Calculated properties

## Li6TaBiO8 (Fmm2)
SCAN results
remark: doubtful: it includes the strain energy of another functional's geometry
ΔE$_{mix}$ vs. I-43m Li$_3$BiO$_4$ and I-43m Li$_3$TaO$_4$: 0.169 meV per atom

## Li12TaBi3O16 (R3m)
HSE06 results
ΔE$_{mix}$ vs. I-43m Li$_3$BiO$_4$ and I-43m Li$_3$TaO$_4$: -0.497 meV per atom